The (Cu_i–N_O) defect complex in α-quartz silicon(IV) oxide (charge +1, spin 1/2, about C1 symmetry, nucleus: Cu with 1 N at 1.82 Å and 3 O at 1.93 to 2.31 Å, part of the defect and with the most spin) was studied in hybrid DFT (HSE06) (remark: transition-metal guests' couplings missed their lab check; the orbital term is left out, and may be large), where its dipolar ⁶³Cu hyperfine coupling A_dip (A∥ = A_iso + 2A_dip) equals 256 MHz.
The point defect Cu_Si in diamond cubic elemental silicon (charge 0, spin 1/2, about Cs symmetry, nucleus: Cu with 4 Si at 2.28 to 2.37 Å, part of the defect, 2.37 Å from the atom with the most spin) was studied in DD-PBE0 on HSE06 geometries (remark: transition-metal guests' couplings missed their lab check; not the lowest state that a search found; not HSE06's ground state; may be spin-contaminated; sensitive to the k-mesh; rough, as it's sensitive to the k-mesh; the orbital term is left out, and may be large), where its dipolar ⁶³Cu hyperfine coupling A_dip (A∥ = A_iso + 2A_dip) equals -58.3 MHz.
Within DD-PBE0 on HSE06 geometries, Cu on Zn's site next to interstitial H in wurtzite ZnO (P63mc) (charge +1, spin 1/2, about Cs symmetry, nucleus: Cu with 3 O at 1.84 to 1.90 Å and 1 H at 1.99 Å, part of the defect and with the most spin) (remark: transition-metal guests' couplings missed their lab check; the orbital term is left out, and may be large) is found to have a dipolar ⁶³Cu hyperfine coupling A_dip (A∥ = A_iso + 2A_dip) of -260 MHz.
The point defect Cu_Si in 4H-carborundum (4H polytype, charge 0, spin 3/2, on the hexagonal site of Si, about C3v symmetry, nucleus: Cu with 4 C at 2.01 to 2.02 Å, part of the defect and with the most spin) was studied in DD-PBE0 on HSE06 geometries (remark: transition-metal guests' couplings missed their lab check; the orbital term is left out, and may be large), where its dipolar ⁶³Cu hyperfine coupling A_dip (A∥ = A_iso + 2A_dip) equals 0.07 MHz.
Within DD-PBE0 on HSE06 geometries, the point defect Cu_Si in sinoite (disilicon dinitride oxide) (charge +1, spin 2, about C1 symmetry, nucleus: Cu with 1 O at 1.78 Å and 3 N at 1.85 to 1.97 Å, part of the defect and with the most spin) (remark: transition-metal guests' couplings missed their lab check; the orbital term is left out, and may be large) is found to have a dipolar ⁶³Cu hyperfine coupling A_dip (A∥ = A_iso + 2A_dip) of -51.6 MHz.